Within DFT-LDA, monoclinic ordered BiNbTe0.5Se3.5 (Pm) (remark: doubtful: it includes the strain energy of another functional's geometry) is found to have a mixing energy relative to BiNbTe4 and BiNbSe4 in the Pmn21 structure of 0.218 meV per atom.